Calculated properties

Q: What does PBEsol give for the (010) surface of ScCu3In2O6 [C2/m] (4.9 Å film)?
A: The mean nearest-neighbour (NN) spacing is 1.873 Å, the z<sub>max</sub> − z<sub>min</sub> of the slab's atomic positions is 3.117 Å and the minimum nearest-neighbour distance is 1.783 Å.

Q: What does PBE give for the (11-20) surface of ZnSnBi2 [R3m] (7.0 Å film)?
A: The mean nearest-neighbour (NN) spacing is 2.825 Å, the z<sub>max</sub> − z<sub>min</sub> of the slab's atomic positions is 5.249 Å and the minimum nearest-neighbour distance is 2.738 Å.

Q: What does PBE give for the (11-20) rhombohedral Sb surface (8.8 Å thick film)?
A: The mean nearest-neighbour (NN) spacing is 2.892 Å, the z<sub>max</sub> − z<sub>min</sub> of the slab's atomic positions is 6.346 Å and the minimum nearest-neighbour distance is 2.874 Å.

Task: estimate the PBEsol result for the (10-10) C<sub>2</sub>VZr surface [R-3m, rhombohedral] (4.5 Å thick film).
Answer: mean nearest-neighbour (NN) spacing 2.014 Å, z<sub>max</sub> − z<sub>min</sub> of the slab's atomic positions 3.860 Å and minimum nearest-neighbour distance 1.873 Å

Task: estimate the PBE result for the (100) AlN<sub>6</sub>Sc<sub>5</sub> surface [C2/m, monoclinic] (4.7 Å thick film).
Answer: mean nearest-neighbour (NN) spacing 2.125 Å, z<sub>max</sub> − z<sub>min</sub> of the slab's atomic positions 2.963 Å and minimum nearest-neighbour distance 2.085 Å

Q: What does PBE give for the (001) trirutile-type MgO<sub>6</sub>Ta<sub>2</sub> surface (4.6 Å thick film)?
A: The mean nearest-neighbour (NN) spacing is 1.881 Å, the z<sub>max</sub> − z<sub>min</sub> of the slab's atomic positions is 4.201 Å and the minimum nearest-neighbour distance is 1.822 Å.

Q: What does PBEsol give for the (001) MoSi2-type AlAu<sub>2</sub> surface (8.7 Å thick film)?
A: The mean nearest-neighbour (NN) spacing is 2.708 Å, the z<sub>max</sub> − z<sub>min</sub> of the slab's atomic positions is 7.110 Å and the minimum nearest-neighbour distance is 2.673 Å.

Q: What does r2SCAN give for the (001) monoclinic Ag<sub>2</sub>CO<sub>3</sub> surface (4.9 Å thick film)?
A: The mean nearest-neighbour (NN) spacing is 1.557 Å, the z<sub>max</sub> − z<sub>min</sub> of the slab's atomic positions is 3.380 Å and the minimum nearest-neighbour distance is 1.270 Å.

Q: What does LDA give for the (010) O<sub>5</sub>V<sub>2</sub> surface [Pmmn, orthorhombic] (11.6 Å thick film)?
A: The mean nearest-neighbour (NN) spacing is 1.687 Å, the z<sub>max</sub> − z<sub>min</sub> of the slab's atomic positions is 10.10 Å and the minimum nearest-neighbour distance is 1.587 Å.

Task: estimate the PBE result for the (110) CoNiSi surface [F-43m, cubic] (3.8 Å thick film).
Answer: mean nearest-neighbour (NN) spacing 2.304 Å, z<sub>max</sub> − z<sub>min</sub> of the slab's atomic positions 2.363 Å and minimum nearest-neighbour distance 2.294 Å

Q: What does PBEsol give for the (11-20) surface of ZrCrCN [P3m1] (6.0 Å film)?
A: The mean nearest-neighbour (NN) spacing is 1.905 Å, the z<sub>max</sub> − z<sub>min</sub> of the slab's atomic positions is 4.638 Å and the minimum nearest-neighbour distance is 1.816 Å.

Q: What does PBE give for the (110) In surface [Im-3m, cubic] (8.1 Å thick film)?
A: The mean nearest-neighbour (NN) spacing is 3.254 Å, the z<sub>max</sub> − z<sub>min</sub> of the slab's atomic positions is 5.288 Å and the minimum nearest-neighbour distance is 3.254 Å.